Calculated properties

- the reaction Rh(EtCp)(cod)* → Rh(cyclo[C(CHCH3)CHCHCHCH])(cod)* + H* on Rh(111) precovered with 7.6 O per nm², 1.57 nm² cell, cod: 1,5-cyclooctadiene: RPBE//rev-vdW-DF2 (remark: the layer has a lower arrangement that the search missed; the layer rearranges into a higher form than its reference, and a lower one may exist; the search may have missed a lower arrangement of the layer; any barrier to entering the layer is left out) transition-state energy referenced to the vapor-phase reactant 2.10 eV
- the reaction Mo((CH3)3CN)2Cl2* → Mo((CH3)3CN)Cl2* + (CH3)3CN* on Mo(110) precovered with 24.0 B per nm², 1.75 nm² cell: optB88-vdW//rev-vdW-DF2 (remark: the same calculation in rev-vdW-DF2 missed its lab check on clean surfaces' barriers; the barrier may be far too high, as the path may not begin at the reactant's lowest pose; the search may have missed a lower arrangement of the layer) transition-state energy referenced to the vapor-phase reactant -1.32 eV
- reaction Ti(C6H6)2* → Ti(cyclo[CCHCHCHCHCH])(C6H6)* + H* on Si-terminated C54-TiSi2(111) precovered with 13.2 H per nm², supercell area of 1.82 nm²: RPBE//rev-vdW-DF2 (remark: the layer has a lower arrangement that the search missed; the surface itself rearranges; counts from the reactant's rearranged layer; the search may have missed a lower arrangement of the layer; may include a further rebuilding of the surface; any barrier to entering the layer is left out) transition-state energy referenced to the vapor-phase reactant 1.60 eV
- bond scission in SiH$_{3}$N(CH$_{3}$)$_{2}$* giving SiH$_{2}$N(CH$_{3}$)$_{2}$* + H* on Si-terminated tetragonal MoSi$_{2}$(112) after adsorption of an additional 16.9 Si atoms nm⁻², supercell area of 1.24 nm²: r2SCAN+rVV10//rev-vdW-DF2 (remark: the same calculation in rev-vdW-DF2 missed its lab check on clean surfaces' barriers; the layer has a lower arrangement that the search missed; the surface itself rearranges; the layer rearranges into a lower form than its reference) transition-state energy referenced to the vapor-phase reactant -0.17 eV
- dissociation of adsorbed CuI into Cu and I on the Al-terminated (001) surface of θ-CuAl$_{2}$ at a precoverage of 21.9 Cu per nm², supercell area of 1.46 nm²: rev-vdW-DF2 (remark: this method missed its lab check on clean surfaces' barriers; the layer has a lower arrangement that the search missed; the barrier may be far too high, as the path may not begin at the reactant's lowest pose; the surface itself rearranges; counts from the reactant's rearranged layer; the top may be too high, as its layer is in a higher form than the reactant's; the layer is metastable; the top lies below the separated reactants or products) transition-state energy referenced to the vapor-phase reactant -2.88 eV, ΔE$_{a}$,app (covered − clean), with gas-phase reference states 0.00 eV
- the reaction Ni(tmeda)Cl2* → Ni(CH3N(CH2)CH2CH2N(CH3)CH3)Cl2* + H* on Ni/Si-terminated NiSi(111) precovered with 7.8 Ni per nm², 1.54 nm² cell, tmeda: tetramethylethylenediamine: rev-vdW-DF2 (remark: this method missed its lab check on clean surfaces' barriers) transition-state energy referenced to the vapor-phase reactant -1.70 eV
- Ru(dmpd)2* → Ru(CH$_{3}$C(CH)CHC(CH$_{2}$)CH$_{3}$)(dmpd)* + H* on Ru(0001) + 7.5 CO/nm², 1.59 nm² cell, dmpd: 2,4-dimethylpentadienyl: RPBE//rev-vdW-DF2 (remark: any barrier to entering the layer is left out) transition-state energy referenced to the vapor-phase reactant 3.69 eV
- SiHCl$_{3}$* → SiHCl$_{2}$* + Cl* on Mo$_{3}$Si(110), Si-terminated, 3.0 CO nm⁻² precoverage, supercell area of 1.35 nm²: rev-vdW-DF2 (remark: this method missed its lab check on clean surfaces' barriers; any barrier to entering the layer is left out; DFT didn't follow the whole path) transition-state energy referenced to the vapor-phase reactant -0.46 eV